First-principles data

Compound	Case	Functional	Remark	Transition level above valence band of 4H-SiC (-3/-4) [eV]
Si vacancy near the SiO₂/4H-SiC interface, with SiO₂ on both polar faces	interface 1: SiO₂ on the (0001) Si-polar face of 4H-SiC, site 3.2 Å into the 4H-SiC, 4 C neighbours	HISS	one site in one model; one charge is only metastable; the same calculation in HSE06 missed its lab check	3.73